1. CoTa5 (space group P2/m): PBEsol+DMFT largest screened d-shell local moment in the paramagnetic phase 0.517 Bohr magnetons, largest instantaneous d-shell magnetic moment 1.552 Bohr magnetons, quasi-particle mass in units of the bare band mass 1.435
2. MgCoAs (space group Pnma), (010) surface, 3.9 Å film: PBEsol+DMFT largest screened d-shell local moment in the paramagnetic phase 0.320 Bohr magnetons, largest instantaneous d-shell magnetic moment 1.382 Bohr magnetons, quasi-particle mass in units of the bare band mass 1.471
3. FeLaSi3 (space group I4mm): PBEsol+DMFT largest screened d-shell local moment in the paramagnetic phase 0.162 Bohr magnetons, largest instantaneous d-shell magnetic moment 1.653 Bohr magnetons, quasi-particle mass in units of the bare band mass 1.203
4. awaruite (FeNi3), Re_{Fe}, 1 in 8: PBEsol+DMFT largest screened d-shell local moment in the paramagnetic phase 2.627 Bohr magnetons, largest instantaneous d-shell magnetic moment 2.822 Bohr magnetons
5. CrRh2Co (space group I4/mmm), (100) surface, 5.6 Å film: PBEsol+DMFT largest screened d-shell local moment in the paramagnetic phase 4.041 Bohr magnetons, largest instantaneous d-shell magnetic moment 4.187 Bohr magnetons
6. NbCrN (space group P4/nmm): PBEsol+DMFT largest screened d-shell local moment in the paramagnetic phase 0.102 Bohr magnetons, largest instantaneous d-shell magnetic moment 1.915 Bohr magnetons, quasi-particle mass in units of the bare band mass 1.223
7. WMo3Se4Te4 (space group Pmm2), In substituting for Mo (site 3 of 3), 1 in 6: PBEsol+DMFT largest screened d-shell local moment in the paramagnetic phase 0.424 Bohr magnetons, largest instantaneous d-shell magnetic moment 1.832 Bohr magnetons
8. AsNi5Te2, two-dimensional (2D) nanosheet: PBEsol+DMFT largest screened d-shell local moment in the paramagnetic phase 0.105 Bohr magnetons, largest instantaneous d-shell magnetic moment 0.995 Bohr magnetons
9. CaNi4Sb2 (space group I4/mcm): PBEsol+DMFT largest screened d-shell local moment in the paramagnetic phase 0.077 Bohr magnetons, largest instantaneous d-shell magnetic moment 0.940 Bohr magnetons, quasi-particle mass in units of the bare band mass 1.353
10. CrIr5 (space group Cmmm): PBEsol+DMFT largest screened d-shell local moment in the paramagnetic phase 0.669 Bohr magnetons, largest instantaneous d-shell magnetic moment 2.118 Bohr magnetons
11. Br6Cs2MnSr (space group P-3m1): PBEsol+DMFT largest screened d-shell local moment in the paramagnetic phase 4.875 Bohr magnetons, largest instantaneous d-shell magnetic moment 4.888 Bohr magnetons
12. stannite-type Cu2HgSiTe4, Mo_{Hg}, 1 in 4: PBEsol+DMFT largest screened d-shell local moment in the paramagnetic phase 2.126 Bohr magnetons, largest instantaneous d-shell magnetic moment 2.628 Bohr magnetons
13. AlC2Zr3 MAX phase, Ti_{Al}, 1 in 6: PBEsol+DMFT largest screened d-shell local moment in the paramagnetic phase 0.315 Bohr magnetons, largest instantaneous d-shell magnetic moment 1.709 Bohr magnetons
14. Zr2TiAl (space group Fm-3m), (110) surface, 4.8 Å film: PBEsol+DMFT largest screened d-shell local moment in the paramagnetic phase 0.629 Bohr magnetons, largest instantaneous d-shell magnetic moment 1.730 Bohr magnetons, quasi-particle mass in units of the bare band mass 1.248
15. Cr2O3 (chromia), slab cut parallel to the (010) plane, about 8 Å thick, with Mn for the outermost Cr: PBEsol+DMFT largest screened d-shell local moment in the paramagnetic phase 3.908 Bohr magnetons, largest instantaneous d-shell magnetic moment 3.983 Bohr magnetons
16. CrGa6La2(110) slab (space group Fm-3m), 6.3 Å film: PBEsol+DMFT (remark: not the ground state) largest screened d-shell local moment in the paramagnetic phase 4.438 Bohr magnetons, largest instantaneous d-shell magnetic moment 4.511 Bohr magnetons